Computed values

a C vacancy near the SiO₂/4H-SiC(11̄00) interface (depth 0.2 Å on the 4H-SiC side of interface 2, 1O+3Si coordination) was studied in HSE06 (remark: one site in one model; one charge is only metastable; the defect moves or rebonds away from this site; includes a wider rearrangement of the stack; this method missed its lab check), where its 0/-1 trap level above the valence band edge of 4H-SiC equals 4.06 eV, its 0/-1 ionization level below the CBM of 4H-SiC equals -0.92 eV, its E_t − E_v (0/-1), a-SiO₂ equals 6.56 eV, its CTL (0/-1) depth below the a-SiO₂ CBM equals 0.92 eV, its 0/-2 trap level above the valence band edge of 4H-SiC equals 3.84 eV and its 0/-2 ionization level below the CBM of 4H-SiC equals -0.71 eV.